| Crystal | Case | Theory | Remark | Switching barrier [meV per 5-atom cell] |
|---|---|---|---|---|
| single layer of Ga₂Se₃ adopting an α-In₂Se₃-type lattice | coherent single-domain switching under +2% biaxial strain, lattice vectors fixed | r²SCAN | not checked against measurements | 15.72 |